{"compound": "the reaction Rh(EtCp)(chd)* → Rh(EtCp)* + chd* on Rh(211) precovered with 7.9 NH per nm²", "system": "1.78 nm² cell, chd: 1,3-cyclohexadiene", "method": "rev-vdW-DF2", "remark": "this method missed its lab check on clean surfaces' barriers; it binds differently on the clean surface", "coverage-induced shift of the transition-state energy from its clean-surface value, both relative to the gas phase [eV]": 3.51}
{"compound": "AlN", "system": "(C_N–B_Al) defect complex, charge +2, spin 1/2, about Cs symmetry, nucleus: N with 4 Al at 1.86 to 1.93 Å, 3.32 Å from the atom with the most spin, mean of 2 alike", "method": "DFT-HSE06", "principal component of A(¹⁴N) with the smallest absolute value [MHz]": 2.81, "principal component of A(¹⁴N) with the second-largest magnitude [MHz]": 2.84, "largest-magnitude principal value of the ¹⁴N hyperfine tensor [MHz]": 6.94, "core spin-polarisation contribution to the ¹⁴N Fermi contact term [MHz]": -1.20}
{"compound": "the transition state of the gas-phase ligand exchange PtF6 + BCl3 → PtClF5 + BCl2F", "system": "triplet path, step 2 of 2", "method": "ωB97X-D3(BJ)", "Pt-F bond length (bond that breaks during the reaction) [Å]": 2.55, "platinum-fluorine bond order from Mayer analysis for the bond that the reaction breaks": 0.08, "B-Cl bond length (bond that breaks during the reaction) [Å]": 4.24, "boron-chlorine bond order from Mayer analysis for the bond that the reaction breaks": 0.00, "r(Pt–Cl) for the bond made in the reaction [Å]": 3.09, "Pt-Cl Mayer bond order (bond formed by the reaction)": 0.17}
{"compound": "glassy Ga₂O₃", "system": "O atom (neighbours Ga at 1.88 Å (which has 5 O), Ga at 1.89 Å (4 O), Ga at 1.95 Å (4 O); 2.91 Å from the defect) at an O vacancy (charge 0; the missing O was bonded to 3 Ga; nearest metals Ga at 2.1 Å, Ga at 2.1 Å, Ga at 2.3 Å, Ga at 3.0 Å and Ga at 3.2 Å), 1 eV broadening, energy scale calibrated to ZnO's measured peak", "method": "r2SCAN with half a core hole", "remark": "such values missed their lab check; a learned potential made the glass", "rising-edge energy at 0.25 Mb in the O K-edge absorption spectrum [eV]": 533.25, "centre of gravity of the oxygen K-edge X-ray absorption spectrum over 528–548 eV [eV]": 538.98, "1st peak energy in O K-XANES (of 2 peaks) [eV]": 536.3, "energy of the 2nd of 2 peaks in the O K-edge XANES [eV]": 542.8}
{"compound": "zinc-blende GeSi", "system": "Ge-site Ce", "method": "DD-RSH-CAM", "nearest-neighbor Ce-Si distance (charge state 0) [Å]": 2.78, "distance of the Ce atom from the lattice site, charge 0 [Å]": 1.21}
{"compound": "YAl₃N₄", "space_group": "No. 8", "system": "Pt_Y, an ordered alloy", "method": "DD-RSH-CAM", "remark": "spin-orbit coupling matters here, and is left out; less sure for a partly filled d or f shell; a charge may not be stable; the carriers may be the host's own", "triple donor level (3+/2+) above E_v [eV]": 0.12, "triple donor level (3+/2+) below E_c [eV]": 4.14}
{"compound": "amorphous multicomponent oxide with In, Ga and Zn cations in a mole ratio of 2:1:3", "system": "O atom (neighbours Ga at 1.85 Å (which has 4 O), Zn at 2.06 Å (4 O), Zn at 2.13 Å (4 O), In at 2.17 Å (6 O); 2.68 Å from the defect) at an O vacancy with one H 2.2 Å away (charge -1; as H on metal; the missing O was bonded to 1 Ga and 2 Zn; the metals nearest to the vacant site are In at 1.6 Å, In at 1.8 Å, Ga at 2.5 Å, Zn at 2.6 Å and Zn at 3.2 Å)", "method": "HSE06 on r2SCAN geometries", "remark": "such values missed their lab check; a learned potential made the glass; the structure isn't a minimum in HSE06; metals trap two of the electrons, and in HSE06 such forms are almost never as stable as charge +1; includes a lasting rearrangement of the glass", "¹⁷O quadrupole coupling C_Q (eQV_zz/h) [MHz]": 2.67, "asymmetry parameter η of the electric field gradient tensor": 0.78}
{"compound": "Hf atom inserted into amorphous Ir₄₅Ta₅₅", "system": "relaxed from the largest voids, mean over sites", "method": "DFT-r2SCAN", "remark": "not checked against measurements; a learned potential made the glass", "incorporation energy with respect to bulk Hf [eV]": 0.33, "saddle-point solution energy of the lowest-barrier hop vs. bulk Hf [eV]": 1.87}